Relaxed structures from a DFT study of one He atom in amorphous WO3

They can include metastable forms, forms that only their symmetry keeps from distorting, and reference structures, such as a clean host or a free molecule. Many lattices were held, and may come from another functional. Learned potentials proposed many of the starting structures, and made any amorphous part.

A cell of the film with one added He (1 He, 81 O and 27 W atoms), relaxed in r2SCAN+rVV10:
109
Lattice="11.4241 1.3302 -2.0647 1.1292 13.9252 0.4156 -1.9872 0.5118 13.5165" pbc="T T T"
O 11.567 9.246 -1.185
O 6.898 12.121 -0.585
O 8.908 2.565 -0.395
O 5.244 6.07 0.026
He 9.456 6.662 -0.006
O 4.283 9.662 -0.023
O 9.611 11.397 -0.042
O 8.653 14.016 0.035
O 7.014 8.877 0.16
O 1.586 10.39 0.241
W 7.566 1.793 0.298
W 1.736 8.451 0.712
O 4.655 12.501 0.76
O 2.804 6.936 0.984
W 5.619 9.208 1.078
O 6.558 3.107 1.227
W 4.4 6.036 1.502
O 3.94 4.289 1.587
O 8.268 1.35 1.998
O 4.487 1.872 2.099
O 5.168 7.777 2.128
O 6.003 10.653 2.144
O 6.733 13.351 2.209
O 2.186 9.232 2.384
W 5.312 12.443 2.477
W 5.482 3.429 2.748
O 0.963 11.748 2.697
O 1.693 2.345 2.797
O 5.77 5.24 2.816
O 4.225 13.79 3.228
O 9.948 9.658 3.251
O 3.669 11.287 3.319
W 3.127 1.666 3.39
O 3.239 6.262 3.501
W 1.998 10.717 3.557
O 6.802 2.602 3.741
W 8.325 1.297 3.867
O 10.4 6.179 3.987
O 4.176 3.155 4.112
O 10.7 13.874 4.266
O 9.501 2.499 4.423
O 6.01 12.033 4.398
O 8.14 13.731 4.538
O 0.614 6.695 4.6
O 1.035 9.41 4.62
W 2.426 5.96 5.008
O 1.509 4.347 5.118
O 2.889 1.143 5.2
O 8.545 11.138 5.294
O 1.825 11.638 5.372
W 0.18 8.15 5.626
W 7.195 12.549 5.604
O 3.843 5.207 6.019
O 2.456 7.388 6.163
W 10.127 11.55 6.16
O 0.543 2.191 6.251
O 6.344 14.106 6.269
O 9.044 15.254 6.316
W 0.327 4.025 6.668
W 3.898 1.112 6.802
O 0.081 10.059 6.941
W 1.119 11.89 7.019
O 8.892 12.85 6.987
O 6.519 11.633 7.112
O 3.257 2.881 7.209
O 10.395 10.374 7.347
O 1.426 13.643 7.326
O 0.248 7.499 7.412
O 1.473 5.126 7.631
W 9.91 14.436 7.634
W 3.965 4.562 7.771
W -0.105 1.382 7.896
O 5.651 4.43 7.896
O 5.315 1.598 7.977
O 2.354 11.24 8.096
O 4.285 13.807 8.123
O -0.564 3.18 8.187
W 1.842 7.108 8.399
O 3.557 6.262 8.46
O 2.534 8.772 8.719
O -0.194 11.801 8.675
O 1.297 1.365 8.85
O 4.86 10.581 9.024
W 6.537 11.378 9.036
O 10.393 12.927 9.045
O 7.266 13.133 9.036
O 9.066 15.119 9.034
O 7.755 10.203 9.078
O -0.06 14.252 9.535
O 3.626 3.866 9.633
O 1.183 6.703 9.903
W 3.176 10.208 9.908
W 7.196 14.772 9.967
O 6.33 2.665 10.244
O 1.431 10.359 10.614
O 3.426 11.913 10.832
O 5.689 14.503 10.812
W 4.934 3.679 10.881
O 6.439 11.76 10.938
O 3.817 9.137 11.049
O 5.518 5.219 11.282
O 8.07 13.834 11.403
O 3.098 14.56 11.898
W 0.293 10.892 12.04
O 1.3 12.424 12.209
O 0.047 9.004 12.35
O 4.301 2.844 12.361
W 3.144 12.943 12.375
W 6.743 12.894 12.421

A cell of the film with one added He (1 He, 81 O and 27 W atoms), relaxed in r2SCAN+rVV10:
109
Lattice="11.4241 1.3302 -2.0647 1.1292 13.9252 0.4156 -1.9872 0.5118 13.5165" pbc="T T T"
O 11.574 9.253 -1.179
O 6.905 12.123 -0.577
O 8.911 2.571 -0.387
O 5.248 6.072 0.031
O 4.298 9.665 -0.015
O 9.618 11.4 -0.034
O 8.659 14.019 0.042
O 7.029 8.88 0.172
O 1.597 10.395 0.247
W 7.571 1.796 0.306
W 1.745 8.457 0.72
O 4.661 12.501 0.768
He 8.255 5.572 0.85
O 2.811 6.941 0.992
W 5.632 9.21 1.086
O 6.559 3.108 1.235
W 4.406 6.039 1.508
O 3.944 4.293 1.595
O 8.274 1.355 2.006
O 4.489 1.875 2.106
O 5.176 7.779 2.135
O 6.011 10.656 2.154
O 6.738 13.356 2.216
O 2.192 9.236 2.393
W 5.319 12.446 2.485
O 0.969 11.752 2.705
O 1.695 2.346 2.806
W 5.485 3.431 2.755
O 5.775 5.242 2.823
O 4.23 13.792 3.236
O 9.954 9.662 3.259
O 3.676 11.29 3.327
W 3.13 1.668 3.398
O 3.247 6.267 3.509
W 2.004 10.722 3.565
O 6.806 2.605 3.748
W 8.331 1.303 3.875
O 10.408 6.187 3.997
O 4.179 3.157 4.12
O 10.705 13.88 4.274
O 9.507 2.505 4.431
O 6.016 12.036 4.406
O 8.146 13.736 4.545
O 0.622 6.699 4.609
O 1.04 9.414 4.627
W 2.435 5.964 5.016
O 1.516 4.352 5.126
O 2.894 1.146 5.209
O 8.552 11.143 5.302
O 1.831 11.643 5.38
W 0.186 8.155 5.634
W 7.201 12.553 5.612
O 3.852 5.208 6.025
O 2.467 7.392 6.171
W 10.133 11.556 6.168
O 0.549 2.196 6.258
O 6.35 14.109 6.276
O 9.048 15.26 6.323
W 0.334 4.031 6.676
W 3.904 1.115 6.81
O 0.087 10.064 6.949
W 1.125 11.895 7.027
O 8.898 12.855 6.994
O 6.526 11.637 7.119
O 3.262 2.884 7.217
O 1.432 13.649 7.333
O 0.257 7.504 7.42
O 10.402 10.379 7.354
O 1.482 5.131 7.639
W 9.915 14.442 7.641
W 3.973 4.564 7.777
W -0.099 1.388 7.903
O 5.659 4.431 7.902
O 5.322 1.601 7.984
O 2.36 11.245 8.104
O 4.292 13.809 8.132
O -0.556 3.186 8.195
W 1.853 7.112 8.406
O 3.567 6.265 8.467
O 2.544 8.776 8.725
O -0.187 11.807 8.683
O 1.303 1.37 8.857
O 4.868 10.585 9.031
W 6.545 11.383 9.043
O 7.274 13.137 9.044
O 9.073 15.124 9.041
O 7.763 10.209 9.086
O 10.396 12.93 9.052
O -0.055 14.257 9.542
O 3.633 3.869 9.641
O 1.194 6.708 9.911
W 3.184 10.213 9.915
W 7.202 14.777 9.975
O 6.336 2.669 10.252
O 1.438 10.364 10.619
O 3.433 11.918 10.838
O 5.695 14.507 10.818
W 4.939 3.682 10.89
O 6.446 11.764 10.945
O 3.825 9.144 11.057
O 5.522 5.223 11.293
O 8.075 13.838 11.411
O 3.105 14.563 11.909
W 0.299 10.896 12.044
O 1.307 12.428 12.215
O 4.305 2.845 12.368
O 0.055 9.009 12.357
W 3.151 12.945 12.384
W 6.749 12.897 12.429

A cell of the film with one added He (1 He, 81 O and 27 W atoms), relaxed in r2SCAN+rVV10:
109
Lattice="11.4241 1.3302 -2.0647 1.1292 13.9252 0.4156 -1.9872 0.5118 13.5165" pbc="T T T"
O 11.569 9.24 -1.187
O 6.898 12.119 -0.583
O 8.907 2.566 -0.392
O 5.249 6.067 0.029
O 4.285 9.662 -0.023
O 9.612 11.4 -0.041
O 8.65 14.018 0.034
O 7.015 8.876 0.163
O 1.586 10.388 0.241
W 7.564 1.794 0.298
W 1.738 8.449 0.712
O 4.655 12.499 0.76
He 10.641 5.65 0.883
O 2.807 6.936 0.982
W 5.619 9.207 1.079
O 6.555 3.108 1.229
W 4.401 6.034 1.503
O 3.939 4.288 1.588
O 8.264 1.349 1.998
O 4.485 1.87 2.1
O 5.167 7.777 2.129
O 6.003 10.652 2.146
O 6.731 13.35 2.211
O 2.184 9.23 2.385
W 5.311 12.442 2.477
O 0.96 11.746 2.695
O 1.69 2.343 2.796
W 5.48 3.427 2.75
O 5.767 5.238 2.821
O 9.944 9.661 3.25
O 4.222 13.788 3.228
O 3.667 11.286 3.317
W 3.124 1.664 3.39
O 3.235 6.262 3.499
W 1.995 10.717 3.555
O 6.799 2.599 3.742
W 8.323 1.295 3.867
O 10.395 6.177 3.985
O 4.172 3.153 4.114
O 10.698 13.873 4.264
O 9.498 2.498 4.422
O 6.007 12.032 4.4
O 8.138 13.728 4.539
O 0.609 6.695 4.597
O 1.03 9.41 4.618
W 2.421 5.959 5.006
O 1.504 4.346 5.115
O 2.886 1.141 5.201
O 8.542 11.136 5.297
O 1.823 11.636 5.371
W 0.176 8.15 5.624
W 7.192 12.547 5.606
O 3.838 5.205 6.016
O 0.54 2.189 6.248
O 2.452 7.387 6.161
W 10.125 11.549 6.161
O 6.342 14.105 6.27
O 9.042 15.252 6.315
W 0.322 4.024 6.665
W 3.895 1.111 6.802
O 0.078 10.058 6.941
W 1.117 11.888 7.019
O 8.89 12.849 6.989
O 6.515 11.632 7.114
O 3.252 2.88 7.208
O 10.395 10.373 7.348
O 1.424 13.642 7.325
O 0.244 7.498 7.41
O 1.469 5.125 7.628
W 9.908 14.435 7.634
W 3.961 4.561 7.768
W -0.107 1.381 7.894
O 5.647 4.43 7.891
O 5.312 1.598 7.977
O 2.352 11.239 8.095
O 4.284 13.805 8.124
O -0.567 3.179 8.185
W 1.838 7.107 8.397
O 3.553 6.261 8.458
O 2.53 8.77 8.717
O -0.196 11.8 8.674
O 1.295 1.365 8.848
O 4.859 10.579 9.026
W 6.535 11.378 9.037
O 10.391 12.927 9.045
O 7.263 13.133 9.037
O 9.064 15.119 9.033
O 7.754 10.204 9.079
O -0.062 14.251 9.534
O 3.624 3.867 9.632
O 1.179 6.701 9.901
W 3.174 10.206 9.907
W 7.194 14.773 9.967
O 6.328 2.665 10.243
O 1.43 10.36 10.613
O 3.427 11.909 10.833
O 5.688 14.503 10.812
W 4.932 3.681 10.879
O 6.439 11.76 10.939
O 3.812 9.132 11.047
O 5.518 5.221 11.278
O 8.068 13.835 11.403
O 3.099 14.557 11.898
W 0.292 10.892 12.04
O 1.3 12.423 12.21
O 0.049 9.004 12.349
O 4.3 2.848 12.361
W 3.144 12.94 12.376
W 6.743 12.895 12.421

A cell of the film with one added He (1 He, 81 O and 27 W atoms), relaxed in r2SCAN+rVV10:
109
Lattice="11.4241 1.3302 -2.0647 1.1292 13.9252 0.4156 -1.9872 0.5118 13.5165" pbc="T T T"
O 11.56 9.246 -1.171
O 6.892 12.127 -0.569
O 8.904 2.568 -0.377
O 5.235 6.066 0.038
O 4.269 9.662 -0.005
O 9.603 11.399 -0.023
O 8.648 14.019 0.052
O 7.002 8.886 0.17
W 7.562 1.796 0.316
O 1.577 10.391 0.256
W 1.729 8.452 0.727
O 4.65 12.504 0.776
O 2.797 6.936 0.998
W 5.609 9.21 1.091
O 6.55 3.107 1.245
He 8.816 6.658 1.286
W 4.392 6.034 1.515
O 3.932 4.288 1.603
O 8.263 1.354 2.016
O 4.481 1.871 2.118
O 5.163 7.776 2.139
O 5.993 10.653 2.161
O 6.728 13.35 2.226
O 2.177 9.232 2.4
W 5.306 12.444 2.494
O 0.952 11.747 2.714
O 1.685 2.344 2.816
W 5.475 3.429 2.766
O 5.762 5.24 2.83
O 4.22 13.789 3.247
O 9.946 9.657 3.275
O 3.66 11.288 3.333
W 3.12 1.666 3.409
O 3.234 6.264 3.515
W 1.99 10.718 3.572
O 6.796 2.604 3.759
W 8.321 1.301 3.885
O 10.402 6.192 4.02
O 4.168 3.157 4.13
O 10.694 13.876 4.284
O 9.496 2.503 4.44
O 6.005 12.032 4.415
O 0.612 6.697 4.619
O 1.031 9.41 4.638
O 8.134 13.734 4.554
W 2.425 5.962 5.024
O 1.505 4.35 5.139
O 2.883 1.144 5.22
O 8.542 11.141 5.309
O 1.819 11.641 5.388
W 0.179 8.151 5.647
W 7.191 12.55 5.62
O 3.842 5.207 6.032
O 2.458 7.391 6.178
W 10.123 11.553 6.176
O 0.538 2.196 6.269
O 6.339 14.107 6.285
O 9.039 15.256 6.333
W 0.328 4.03 6.692
W 3.895 1.112 6.82
O 0.079 10.06 6.958
W 1.115 11.893 7.035
O 8.889 12.853 7.003
O 6.517 11.635 7.129
O 3.254 2.882 7.227
O 1.421 13.647 7.34
O 0.253 7.5 7.433
O 10.39 10.376 7.362
O 1.481 5.127 7.653
W 9.906 14.438 7.651
W 3.965 4.564 7.784
W -0.107 1.384 7.913
O 5.651 4.428 7.906
O 5.313 1.597 7.995
O 2.351 11.246 8.112
O 4.284 13.806 8.142
O -0.562 3.183 8.21
W 1.85 7.112 8.417
O 3.565 6.267 8.473
O 2.539 8.777 8.734
O -0.197 11.804 8.691
O 1.296 1.362 8.866
O 4.858 10.588 9.041
O 7.753 10.205 9.097
W 6.536 11.382 9.053
O 10.391 12.929 9.06
O 7.268 13.135 9.055
O 9.064 15.121 9.051
O 3.629 3.872 9.649
O -0.064 14.254 9.552
O 1.194 6.707 9.923
W 3.174 10.215 9.925
W 7.194 14.775 9.986
O 6.329 2.667 10.261
O 1.429 10.363 10.63
O 3.421 11.922 10.847
O 5.686 14.505 10.827
W 4.934 3.683 10.899
O 6.435 11.763 10.956
O 3.816 9.146 11.067
O 5.521 5.222 11.301
O 8.066 13.837 11.422
O 3.091 14.568 11.917
W 0.29 10.893 12.058
O 1.296 12.427 12.227
O 4.298 2.848 12.377
O 0.042 9.006 12.364
W 6.738 12.897 12.438
W 3.138 12.95 12.391

A cell of the film with one added He (1 He, 81 O and 27 W atoms), relaxed in r2SCAN+rVV10:
109
Lattice="11.4241 1.3302 -2.0647 1.1292 13.9252 0.4156 -1.9872 0.5118 13.5165" pbc="T T T"
O 11.565 9.25 -1.174
O 6.895 12.126 -0.569
O 8.908 2.57 -0.377
O 5.242 6.073 0.039
O 4.289 9.669 -0.01
O 9.608 11.404 -0.027
O 8.649 14.022 0.049
O 7.019 8.882 0.179
W 7.564 1.799 0.313
O 1.587 10.394 0.255
W 1.735 8.455 0.726
O 4.652 12.505 0.775
O 2.802 6.94 0.998
W 5.622 9.212 1.093
O 6.554 3.111 1.243
W 4.398 6.04 1.516
O 3.938 4.293 1.601
O 8.264 1.355 2.014
O 4.483 1.876 2.114
O 5.166 7.781 2.141
O 6.002 10.658 2.161
O 6.729 13.356 2.224
O 2.183 9.235 2.399
W 5.309 12.448 2.492
O 0.96 11.751 2.71
O 1.688 2.348 2.813
W 5.478 3.433 2.763
O 5.766 5.244 2.831
O 4.221 13.793 3.244
O 9.942 9.659 3.267
O 3.666 11.29 3.333
W 3.123 1.67 3.406
O 3.237 6.267 3.514
W 1.994 10.721 3.57
O 6.798 2.606 3.756
W 8.322 1.303 3.883
O 10.4 6.188 4.008
O 4.171 3.16 4.127
O 10.697 13.879 4.281
O 9.499 2.505 4.439
O 6.007 12.037 4.414
O 0.612 6.7 4.613
O 1.027 9.415 4.632
O 8.137 13.736 4.553
W 2.425 5.965 5.022
O 1.506 4.353 5.135
O 2.887 1.148 5.216
O 8.543 11.143 5.309
O 1.822 11.642 5.386
W 0.175 8.154 5.639
W 7.193 12.554 5.619
O 3.841 5.211 6.031
O 2.456 7.394 6.175
W 10.124 11.555 6.175
O 0.541 2.196 6.266
O 6.342 14.111 6.284
O 9.041 15.259 6.331
W 0.326 4.031 6.686
W 3.897 1.117 6.818
O 0.078 10.064 6.955
W 1.116 11.895 7.033
O 8.89 12.855 7.002
O 6.516 11.639 7.128
O 3.255 2.886 7.225
O 1.424 13.648 7.339
O 0.248 7.503 7.426
O 10.393 10.378 7.36
O 1.476 5.13 7.648
W 9.908 14.441 7.648
W 3.964 4.568 7.784
W -0.105 1.386 7.91
O 5.65 4.435 7.907
O 5.314 1.603 7.992
O 2.352 11.246 8.11
O 4.285 13.811 8.139
O -0.563 3.184 8.204
W 1.843 7.114 8.413
O 3.558 6.269 8.473
O 2.534 8.778 8.732
O -0.196 11.806 8.69
O 1.297 1.367 8.864
O 4.859 10.587 9.039
O 9.066 15.123 9.049
O 7.753 10.21 9.094
W 6.535 11.384 9.051
O 10.389 12.93 9.059
O 7.265 13.139 9.052
O -0.062 14.256 9.549
O 3.627 3.874 9.648
O 1.184 6.71 9.918
W 3.175 10.214 9.922
W 7.195 14.778 9.983
O 6.332 2.671 10.258
O 1.429 10.365 10.626
O 3.424 11.919 10.846
O 5.688 14.511 10.826
W 4.936 3.687 10.894
O 6.436 11.767 10.953
O 3.815 9.144 11.063
O 5.523 5.227 11.294
O 8.068 13.84 11.419
He 8.96 4.969 11.517
O 3.096 14.565 11.915
W 0.291 10.897 12.053
O 1.297 12.43 12.223
O 4.303 2.853 12.375
O 0.049 9.009 12.364
W 3.141 12.947 12.39
W 6.74 12.9 12.436

A cell of the film with one added He (1 He, 81 O and 27 W atoms), relaxed in r2SCAN+rVV10:
109
Lattice="13.3709 -1.4436 -0.6375 -1.4466 11.2492 -0.8458 -0.6031 -0.8131 14.2125" pbc="T T T"
O 10.437 9.131 -0.857
W 4.943 8.286 -0.703
O 6.644 4.527 -0.595
O 10.844 0.51 -0.539
O 12.223 4.414 -0.405
O -0.317 8.344 -0.348
W 1.41 8.812 -0.12
O 5.704 6.963 0.018
O 3.279 8.412 0.136
O 5.781 9.718 0.129
W 7.039 0.311 0.379
O 1.388 10.548 0.435
O 1.92 1.943 0.551
O 4.443 2.765 0.629
W 3.594 1.176 1.134
O 5.29 0.439 1.265
O 7.975 1.082 1.556
O 1.262 8.301 1.863
O 6.21 7.345 2.719
O 3.244 1.419 2.875
O 3.385 9.716 3.074
W 1.77 9.243 3.325
O 2.242 -0.471 4.387
O 3.183 3.343 4.436
W 6.141 7.049 4.385
O 4.417 5.947 4.492
O 6.872 5.33 4.636
W 2.556 1.427 4.781
O 1.657 8.264 4.826
O 7.695 7.821 5.051
O 5.066 8.524 5.119
O 0.988 1.88 5.267
W 3.613 4.683 5.52
O 2.026 5.759 5.491
O -0.446 6.842 5.9
He 10.937 1.05 6.028
O 7.905 3.133 6.019
O 3.514 1.241 6.19
O 5.21 4.144 6.267
W 7.13 4.585 6.398
W 1.141 7.123 6.419
O 8.491 5.859 6.586
O 5.902 6.721 6.725
O 3.237 7.651 6.971
W 8.08 7.726 6.972
W 4.892 8.319 6.956
O 9.607 8.445 7.15
O 2.775 4.181 7.155
O 6.82 9.029 7.219
O 0.8 8.833 7.289
O 4.532 10.038 7.625
O 1.162 6.044 7.989
O 8.148 0.665 8.239
O 11.752 4.314 8.227
O 7.122 4.528 8.321
O 0.484 3.414 8.556
W -0.03 9.895 8.55
W 1.833 4.424 8.745
O 7.722 7.046 8.774
O 0.199 -0.296 8.879
O 5.059 7.841 8.962
O 5.333 1.222 9.134
O -1.189 8.444 9.077
O 2.786 0.113 9.151
O 3.075 2.947 9.335
W 11.409 5.565 9.325
W 7.039 0.127 9.399
O 3.355 5.704 9.418
O 9.619 5.474 9.478
W 7.52 5.562 9.861
W 3.754 1.413 9.995
O 5.768 5.683 10.337
W 4.285 6.95 10.273
O 2.856 8.272 10.334
O 0.555 9.936 10.306
O 7.921 -0.928 10.539
O 7.3 1.528 10.73
O 1.439 4.727 10.714
O 7.915 4.026 10.862
O 11.04 7.298 10.935
O 8.746 9.026 10.944
O 4.431 -0.196 11.138
O 9.719 0.811 11.319
W 2.239 9.752 11.283
O 2.324 1.45 11.388
O 10.37 3.354 11.428
O 7.968 6.608 11.4
O 4.739 2.391 11.468
W 8.701 2.454 11.531
O -1.08 6.386 11.483
O 5.152 7.695 11.823
W 9.561 7.507 11.875
O 3.225 6.199 12.09
W 9.321 -0.702 12.304
O -0.162 0.549 12.396
O 1.113 8.451 12.382
W 11.27 4.641 12.509
W 1.955 4.803 12.452
O 3.538 9.551 12.51
O 0.87 3.164 12.847
W 1.253 1.352 12.879
O 9.856 5.686 12.853
O 7.7 -0.874 13.201
O 8.351 2.402 13.189
O 3.321 3.841 13.201
O 2.819 -0.095 13.349
W 4.848 2.568 13.278
O 1.009 5.856 13.515
O 5.814 0.974 13.559

A cell of the film with one added He (1 He, 81 O and 27 W atoms), relaxed in r2SCAN+rVV10:
109
Lattice="13.3709 -1.4436 -0.6375 -1.4466 11.2492 -0.8458 -0.6031 -0.8131 14.2125" pbc="T T T"
O 10.433 9.131 -0.856
W 4.938 8.283 -0.699
O 6.641 4.521 -0.587
O 10.84 0.51 -0.539
O 12.216 4.413 -0.401
O -0.322 8.342 -0.343
W 1.405 8.808 -0.115
O 5.7 6.959 0.022
O 3.274 8.408 0.142
O 5.777 9.715 0.133
W 7.035 0.307 0.382
O 1.384 10.543 0.442
O 1.916 1.938 0.56
O 4.437 2.76 0.632
W 3.59 1.171 1.141
O 5.286 0.435 1.269
O 7.971 1.079 1.558
O 1.258 8.295 1.868
He 11.859 2.25 2.284
O 6.203 7.343 2.725
O 3.244 1.414 2.883
O 3.383 9.708 3.078
W 1.768 9.236 3.33
O 2.24 -0.478 4.391
O 3.181 3.335 4.445
W 6.134 7.046 4.391
O 4.412 5.941 4.499
O 6.867 5.328 4.642
W 2.547 1.421 4.785
O 1.656 8.257 4.83
O 7.688 7.82 5.057
O 5.058 8.519 5.124
O 0.973 1.873 5.25
W 3.612 4.676 5.528
O 2.022 5.752 5.497
O -0.451 6.84 5.904
O 7.912 3.136 6.023
O 3.487 1.235 6.208
O 5.209 4.138 6.272
W 7.13 4.583 6.403
W 1.138 7.116 6.423
O 8.487 5.86 6.591
O 5.897 6.719 6.731
O 3.231 7.645 6.978
W 8.073 7.726 6.978
W 4.885 8.315 6.962
O 2.773 4.177 7.163
O 9.6 8.447 7.156
O 6.812 9.028 7.224
O 0.797 8.829 7.292
O 4.524 10.035 7.629
O 1.156 6.039 7.994
O 8.141 0.661 8.237
O 11.747 4.311 8.233
O 7.119 4.526 8.326
O 0.481 3.407 8.56
W -0.032 9.891 8.553
W 1.827 4.42 8.751
O 7.716 7.045 8.779
O 0.197 -0.301 8.878
O 5.053 7.839 8.968
O 5.327 1.219 9.139
O -1.193 8.441 9.081
O 2.782 0.11 9.158
O 3.07 2.945 9.344
W 11.405 5.564 9.329
W 7.033 0.125 9.399
O 3.35 5.7 9.424
O 9.614 5.474 9.482
W 7.515 5.56 9.866
W 3.75 1.41 10.003
O 5.763 5.68 10.341
W 4.279 6.947 10.278
O 2.85 8.269 10.338
O 0.551 9.931 10.31
O 7.917 -0.928 10.541
O 7.297 1.528 10.727
O 1.433 4.723 10.72
O 7.911 4.026 10.868
O 11.036 7.297 10.938
O 8.742 9.024 10.945
O 4.426 -0.199 11.145
O 9.715 0.809 11.319
W 2.233 9.748 11.288
O 2.32 1.447 11.396
O 10.366 3.352 11.431
O 7.963 6.608 11.404
O 4.736 2.388 11.474
W 8.698 2.452 11.532
O -1.085 6.385 11.488
O 5.147 7.692 11.828
W 9.557 7.505 11.878
O 3.22 6.197 12.094
W 9.316 -0.704 12.305
O -0.165 0.546 12.402
O 1.108 8.446 12.387
W 11.264 4.64 12.513
W 1.95 4.799 12.458
O 3.533 9.547 12.515
W 1.25 1.347 12.887
O 0.869 3.16 12.856
O 9.851 5.685 12.856
O 7.696 -0.878 13.204
O 8.346 2.394 13.19
O 3.319 3.84 13.205
W 4.844 2.564 13.284
O 2.812 -0.1 13.355
O 1.004 5.853 13.52
O 5.809 0.969 13.563

A cell of the film with one added He (1 He, 81 O and 27 W atoms), relaxed in r2SCAN+rVV10:
109
Lattice="13.3709 -1.4436 -0.6375 -1.4466 11.2492 -0.8458 -0.6031 -0.8131 14.2125" pbc="T T T"
O 10.47 9.126 -0.854
W 4.997 8.319 -0.674
O 6.473 4.563 -0.596
O 1.647 6.705 -0.642
O 10.893 0.502 -0.511
O 12.219 4.428 -0.332
O -0.3 8.334 -0.345
W 1.426 8.786 -0.11
O 5.723 6.99 0.076
O 3.327 8.446 0.141
O 5.833 9.74 0.19
O 1.926 1.937 0.27
W 7.027 0.317 0.432
O 1.358 10.529 0.422
O 4.405 2.775 0.679
W 3.563 1.144 1.056
O 5.271 0.451 1.313
O 7.95 1.11 1.606
O 1.313 8.287 1.87
O 6.189 7.402 2.705
O 3.067 1.441 2.77
O 3.39 9.776 3.077
W 1.788 9.26 3.324
O 2.217 -0.481 4.348
O 3.187 3.347 4.415
W 6.138 7.076 4.367
O 4.428 5.953 4.476
He 10.624 1.119 4.614
O 6.89 5.363 4.585
W 2.522 1.433 4.713
O 1.695 8.287 4.833
O 7.694 7.854 5.02
O 5.063 8.544 5.12
O 0.963 1.885 5.226
W 3.644 4.677 5.505
O 2.066 5.768 5.504
O 7.968 3.159 5.929
O -0.408 6.842 5.893
O 3.502 1.223 6.107
O 5.257 4.133 6.209
W 7.175 4.594 6.333
W 1.176 7.143 6.415
O 8.522 5.884 6.52
O 5.92 6.731 6.7
W 8.106 7.741 6.933
O 3.261 7.671 6.992
W 4.919 8.329 6.958
O 9.631 8.471 7.082
O 2.845 4.191 7.169
O 6.842 9.038 7.21
O 0.804 8.839 7.296
O 4.547 10.044 7.65
O 1.208 6.065 7.987
O 7.18 4.522 8.25
O 8.15 0.695 8.336
O 11.825 4.212 8.271
O 0.514 3.439 8.514
W -0.02 9.845 8.614
W 1.861 4.446 8.736
O 7.79 7.038 8.735
O 0.18 -0.338 9.034
O 5.129 7.838 8.955
O 5.291 1.239 9.133
O -1.142 8.353 9.099
O 2.759 0.092 9.191
W 11.457 5.478 9.342
O 3.022 2.914 9.391
O 9.668 5.411 9.443
O 3.427 5.679 9.427
W 7.024 0.121 9.461
W 7.571 5.543 9.803
W 3.741 1.384 10.015
O 5.834 5.656 10.281
W 4.346 6.951 10.259
O 0.607 9.861 10.343
O 2.935 8.222 10.365
O 7.911 -0.949 10.574
O 1.433 4.824 10.671
O 7.225 1.494 10.825
O 7.923 3.979 10.792
O 11.052 7.279 10.934
O 8.718 9.005 10.982
O 4.435 -0.221 11.13
W 2.301 9.731 11.341
O 9.68 0.816 11.368
O 8.028 6.553 11.36
O 2.184 1.414 11.489
O 4.639 2.337 11.499
O 10.342 3.334 11.504
O -1.073 6.331 11.534
W 8.652 2.45 11.569
O 5.227 7.6 11.845
W 9.583 7.496 11.88
O 3.262 6.161 12.129
O -0.494 0.783 12.272
W 9.332 -0.705 12.357
W 1.938 4.885 12.417
O 1.176 8.407 12.39
O 3.681 9.473 12.502
W 11.26 4.617 12.555
W 0.909 1.632 12.74
O 0.525 3.401 12.711
O 9.87 5.694 12.892
O 8.276 2.479 13.221
O 3.097 3.69 13.157
O 7.719 -0.824 13.26
W 4.755 2.522 13.311
O 3.08 -0.264 13.429
O 5.791 0.988 13.601

A cell of the film with one added He (1 He, 81 O and 27 W atoms), relaxed in r2SCAN+rVV10:
109
Lattice="13.3709 -1.4436 -0.6375 -1.4466 11.2492 -0.8458 -0.6031 -0.8131 14.2125" pbc="T T T"
O 10.472 9.128 -0.855
W 4.998 8.321 -0.673
O 6.475 4.564 -0.592
O 1.648 6.707 -0.639
O 10.897 0.505 -0.51
O 12.218 4.429 -0.33
O -0.299 8.335 -0.344
W 1.427 8.786 -0.108
O 5.725 6.991 0.075
O 3.329 8.447 0.143
O 5.834 9.743 0.191
O 1.924 1.937 0.273
W 7.028 0.32 0.435
O 1.358 10.528 0.425
O 4.403 2.775 0.679
W 3.563 1.144 1.058
O 5.271 0.451 1.315
O 7.948 1.112 1.611
O 1.314 8.284 1.87
O 6.184 7.399 2.705
O 3.067 1.441 2.772
O 3.394 9.77 3.075
He 10.897 0.16 3.336
W 1.791 9.256 3.325
O 2.223 -0.483 4.35
O 3.184 3.347 4.417
W 6.134 7.075 4.367
O 4.425 5.953 4.479
O 6.886 5.362 4.586
W 2.529 1.43 4.717
O 1.697 8.285 4.834
O 7.69 7.854 5.018
O 5.061 8.545 5.12
O 0.974 1.876 5.246
W 3.641 4.676 5.508
O 2.064 5.767 5.507
O 7.967 3.159 5.929
O -0.41 6.845 5.895
O 3.522 1.219 6.101
O 5.255 4.133 6.212
W 7.174 4.593 6.334
W 1.174 7.143 6.417
O 8.521 5.883 6.519
O 5.919 6.731 6.7
W 8.106 7.741 6.931
O 3.261 7.671 6.994
W 4.918 8.33 6.958
O 9.631 8.471 7.075
O 2.841 4.19 7.171
O 6.842 9.039 7.209
O 0.805 8.841 7.296
O 4.547 10.045 7.652
O 1.205 6.065 7.989
O 8.15 0.693 8.336
O 11.824 4.208 8.275
O 7.18 4.522 8.25
O 0.512 3.439 8.519
W -0.019 9.845 8.615
W 1.858 4.446 8.739
O 7.79 7.038 8.732
O 0.179 -0.339 9.037
O 5.13 7.838 8.956
O 5.29 1.24 9.135
O -1.139 8.349 9.098
O 2.757 0.093 9.194
W 11.458 5.477 9.343
O 3.021 2.915 9.395
O 9.669 5.412 9.444
O 3.427 5.68 9.428
W 7.023 0.121 9.462
W 7.571 5.545 9.804
W 3.74 1.385 10.018
O 5.834 5.658 10.282
W 4.345 6.952 10.26
O 0.608 9.861 10.345
O 2.936 8.223 10.366
O 7.909 -0.947 10.577
O 1.433 4.825 10.674
O 7.225 1.497 10.823
O 7.923 3.982 10.794
O 11.052 7.281 10.932
O 8.718 9.008 10.982
O 4.434 -0.22 11.133
W 2.301 9.732 11.343
O 9.679 0.818 11.369
O 8.029 6.556 11.358
O 2.185 1.415 11.495
O 4.641 2.339 11.501
O 10.342 3.335 11.506
O -1.072 6.332 11.537
W 8.651 2.452 11.569
O 5.226 7.602 11.845
W 9.584 7.498 11.88
O 3.262 6.164 12.129
O -0.495 0.785 12.273
W 9.333 -0.702 12.36
W 1.939 4.887 12.419
O 1.177 8.407 12.393
O 3.682 9.474 12.504
W 11.26 4.619 12.556
W 0.908 1.634 12.743
O 0.526 3.403 12.714
O 9.87 5.697 12.891
O 8.275 2.48 13.222
O 3.1 3.694 13.16
O 7.721 -0.82 13.265
W 4.755 2.524 13.314
O 3.078 -0.265 13.432
O 5.79 0.989 13.604
